{"formula": "LiIn2BiI6", "sg": "R3", "xc": "GGA-PBEsol", "elastic constant C13 [GPa]": 5.11, "elastic constant C33 [GPa]": 13.06, "elastic constant C44 [GPa]": 5.10, "Poisson's ratio (Hill average)": 0.277, "longitudinal speed of sound in a polycrystal [km/s]": 1.849, "transverse speed of sound in a polycrystal [km/s]": 1.026}